DFT results

uncovered (111) face of CoSi₂ with a terminal silicon–cobalt–silicon trilayer, surface Si atom (bonded to 3 Co, and to N of the adsorbate; 0.2 Å above the adsorbate-free surface's top heavy atom) beside intact adsorbed NH, adsorption density 0.91 nm⁻²; r2SCAN+rVV10 (remark: a bond of the surface opens); minimum Si–Co bond length: 2.32 Å; longest Si-Co bond distance: 2.37 Å; r(Si_surf–N_ads): 1.99 Å